Computed values

Zr$_{5}$Fe$_{2}$Pd (space group I4/mcm), nickel substituting for iron, 1 in every 8 substituted
functional: HISS
density of electronic states g(E) within roughly 0.4 eV on either side of the Fermi level: 0.513 states/eV per atom

Ca$_{2}$PtZn$_{3}$Ga$_{4}$ (space group P$\bar{4}$m2)
functional: PBEsol
remark: doubtful
density of electronic states g(E) within roughly 0.4 eV on either side of the Fermi level: 0.391 states/eV per atom

HfZrNbS6, neutral Hf vacancy in a sheet, 36-atom cell
functional: PBEsol
density of electronic states g(E) within roughly 0.4 eV on either side of the Fermi level: 0.094 states/eV per atom

Nb$_{2}$Ir$_{3}$Co$_{3}$ (space group Amm2)
functional: r²SCAN
density of electronic states g(E) within roughly 0.4 eV on either side of the Fermi level: 0.819 states/eV per atom
spin polarization around the Fermi energy: -44.00 %
highest spin magnetic moment among all atomic sites: 1.382 μ_B

ScZr2Au6 (space group C2/m), neutral Zr-on-Au antisite (next to 5 Au, 1 Sc and 4 Zr), 27-atom cell
functional: HSE06
density of electronic states g(E) within roughly 0.4 eV on either side of the Fermi level: 0.412 states/eV per atom

Fe$_{6}$Pt$_{3}$PdNi$_{2}$ (space group P4/mmm), chromium substituting for iron (site 1 of 3), 16.7% Cr doping
functional: mBEEF
density of electronic states g(E) within roughly 0.4 eV on either side of the Fermi level: 0.687 states/eV per atom
spin polarization around the Fermi energy: -30.68 %
net μ$_{spin}$ per cell: 20.12 μ_B
highest spin magnetic moment among all atomic sites: 3.150 μ_B

Cu2GeTe3 (space group Cm)
functional: vdW-DF3-opt1
density of electronic states g(E) within roughly 0.4 eV on either side of the Fermi level: 0.250 states/eV per atom

Sr2CaAg3 (space group P-3m1)
functional: r²SCAN+D3(BJ)
density of electronic states g(E) within roughly 0.4 eV on either side of the Fermi level: 0.675 states/eV per atom

Sc$_{6}$GeAs$_{2}$Te$_{3}$ (space group P$\bar{1}$), neutral germanium antisite on the scandium site (next to 2 As, 1 Ge and 3 Te), periodic cell with 36 atoms
functional: LDA
density of electronic states g(E) within roughly 0.4 eV on either side of the Fermi level: 0.375 states/eV per atom

YGa6 (space group P4/nbm), neutral Ga vacancy (3-fold site), 28-atom cell
functional: r²SCAN
density of electronic states g(E) within roughly 0.4 eV on either side of the Fermi level: 0.255 states/eV per atom

Ba$_{2}$AgIn$_{3}$Sn$_{4}$ (space group C222), aluminum substituting for tin (site 1 of 3), 1 in every 12 substituted
functional: HSE06
density of electronic states g(E) within roughly 0.4 eV on either side of the Fermi level: 0.281 states/eV per atom

Ca$_{8}$PdAu$_{5}$Zn$_{2}$ (space group Fmm2)
functional: HSE06
density of electronic states g(E) within roughly 0.4 eV on either side of the Fermi level: 0.456 states/eV per atom

Ge$_{6}$SiC (space group P1), neutral carbon vacancy, periodic cell with 32 atoms
functional: BEEF-vdW
density of electronic states g(E) within roughly 0.4 eV on either side of the Fermi level: 0.186 states/eV per atom

ordered W$_{0.25}$Mo$_{0.75}$Fe$_{2}$ (space group P3m1), neutral molybdenum vacancy (next to 12 Fe, 3 Mo and 1 W), periodic cell with 36 atoms
functional: r²SCAN
density of electronic states g(E) within roughly 0.4 eV on either side of the Fermi level: 0.775 states/eV per atom
spin polarization around the Fermi energy: -1.30 %
net μ$_{spin}$ per cell: 60.55 μ_B
highest spin magnetic moment among all atomic sites: 2.741 μ_B

Ca$_{3}$Zn$_{4}$ (space group Immm)
functional: r²SCAN
density of electronic states g(E) within roughly 0.4 eV on either side of the Fermi level: 0.646 states/eV per atom

ZrAuInSn (space group Pmmm), neutral Au vacancy, 32-atom cell
functional: optB88-vdW
density of electronic states g(E) within roughly 0.4 eV on either side of the Fermi level: 0.430 states/eV per atom

Ca$_{2}$Ir$_{5}$B$_{4}$ (space group Fmmm), nickel substituting for iridium (site 3 of 3), 1 in every 15 substituted
functional: HSE06
density of electronic states g(E) within roughly 0.4 eV on either side of the Fermi level: 0.200 states/eV per atom

Nb$_{2}$O$_{2}$F$_{3}$ (space group C2/c)
functional: HSE06
density of electronic states g(E) within roughly 0.4 eV on either side of the Fermi level: 0.349 states/eV per atom

Rh$_{2}$CoAl$_{4}$ (space group P4/mmm), neutral argon interstitial, periodic cell with 28 atoms
functional: AM05
density of electronic states g(E) within roughly 0.4 eV on either side of the Fermi level: 0.385 states/eV per atom

Y3CuO (space group Cmcm), neutral Y-on-Cu antisite, 30-atom cell
functional: BEEF-vdW
density of electronic states g(E) within roughly 0.4 eV on either side of the Fermi level: 0.810 states/eV per atom

WIr2Rh (space group Amm2), neutral Ir vacancy (site 3 of 3), 32-atom cell
functional: PBEsol
density of electronic states g(E) within roughly 0.4 eV on either side of the Fermi level: 0.613 states/eV per atom

beta-niobium hemicarbide (space group P$\bar{3}$1m)
functional: v2-sregTM
density of electronic states g(E) within roughly 0.4 eV on either side of the Fermi level: 0.478 states/eV per atom

AuIn2 (space group Fm-3m)
functional: LDA
density of electronic states g(E) within roughly 0.4 eV on either side of the Fermi level: 0.316 states/eV per atom

Fe$_{5}$Sb$_{4}$ (space group I4/m)
functional: r²SCAN
density of electronic states g(E) within roughly 0.4 eV on either side of the Fermi level: 0.696 states/eV per atom
spin polarization around the Fermi energy: -36.59 %
highest spin magnetic moment among all atomic sites: 2.632 μ_B